Simulation summary

Formula, System, Functional, Remark, Result
a-SiO₂ (4.1 OH/nm²), "etch step (*O)2Si(OH)2 + H3PO4(g) → (*O)Si(OH)2(OPO(OH)2) + *OH (H3PO4 breaking the Si-O back bond; once the site has reacted with 1 H2O), Si site with initial Si-O bond lengths of 1.61, 1.63, 1.63 and 1.63 Å, cleavage of the 1.63 Å bond, 1.45 nm² surface cell", HSE06-D3(BJ)//r2SCAN+rVV10, "not checked against measurements; one patch of a glass that a learned potential made; one site of one small amorphous model; the surface is metastable, as it has a lower form", adsorption energy of the pre-reaction complex (negative if exothermic) -1.48 eV; energy change on forming the product from the separated reactants -1.00 eV; reaction energy ΔE at the best site identified (product minus isolated reactants) -1.14 eV
Si(001)-(2×1):H with rebonded SB steps, "reaction BH3(g) + H* → BH2* + H2(g) (exchange with a surface group; the two bonds swap partners) at a surface Si atom that is rebonded to a step, periodic surface cell, 4.73 nm²", HSE06-D3(BJ)//r2SCAN+rVV10, not checked against measurements, precursor-state adsorption energy before reaction (negative = bound) -0.90 eV